Computed values

hydrogen abstraction from N2H4* by acac*, yielding NH2NH* and Hacac*, on Rh(211), Hacac: acetylacetone (enol), acac: acetylacetonate
functional: harmonic transition-state theory on RPBE//rev-vdW-DF2
log10 of the backward rate constant in s⁻¹ (300 °C, per site at unit coverages): 7.4

Al2O3/Si(001), O atom (bonded to 1 Si at 1.63 Å and 1 Al at 1.73 Å with an angle of 161°; 3.3 Å from the defect's centre; 1.2 Å into the amorphous Al2O3 from the interface) at a Si dangling bond (backed by three Si) (charge -1; 0.2 Å into the Si from the interface) in a stack
functional: PBEsol ΔSCF on HSE06 geometries
remark: atoms' shifts narrowly missed their lab check; one small model of the interface
core-level O 1s binding-energy shift (relative to the mean line inside the amorphous Al2O3 without the defect): -1.48 eV
initial-state part of the O 1s shift (relative to the mean line inside the amorphous Al2O3 without the defect): -0.78 eV
final-state (screening) part of the O 1s shift (relative to the mean line inside the amorphous Al2O3 without the defect): -0.70 eV

wurtzite AlN with In on 50% of the cation sites, stress-free, one quasi-random Al24In24N48 cell
functional: r²SCAN+rVV10
remark: this method missed its lab check
optical permittivity perpendicular to c: 5.51
optical permittivity along c: 5.75

Si (silicon), bromine diffusing interstitially, path: the lowest for long-range travel, charge +1
functional: DFT-HSE06
remark: a change of spin could lower the barrier
migration barrier: 1.75 eV